DFT results

Q: What does revTPSS give for ordered In0.25Ga0.25Al0.5N [R-3m] (biaxially strained by +1% in the (0001) plane)?
A: The calculated band gap is 2.1 eV.

Task: estimate the PET-OMat-S+D3(BJ) (machine-learned potential) result for BaKSb [F-43m].
Answer: volume 46 Å³/atom

Task: estimate the PET-OMAD-S (machine-learned potential) result for Bi2ZnK4 [R-3m].
Answer: bulk modulus 12 GPa

Q: What does PET-OMat-S (machine-learned potential) give for YSH [P6_3/mmc] (at the lattice parameters of CeSH)?
A: The lowest optical phonon at the zone centre (negative if imaginary) is 97.97 cm⁻¹.

Task: estimate the Stillinger-Weber (force field) result for CdHgS2 [R3m].
Answer: volume 25 Å³/atom

Task: estimate the DFT-LDA result for ordered Hg0.4Zn0.6S [R3m].
Answer: elastic Debye temperature 249.9 K

Task: estimate the DFT (PBEsol) result for SnRh2Ba [R-3m].
Answer: calculated band gap 0.0 eV

Task: estimate the DFT (PBEsol) result for Nb2MoSi2 [P4/mbm].
Answer: elastic constant C33 307.1 GPa, elastic constant C44 154.2 GPa, Poisson's ratio (Hill average) 0.254, longitudinal speed of sound in a polycrystal 7.239 km/s, transverse speed of sound in a polycrystal 4.155 km/s and elastic Debye temperature 556.1 K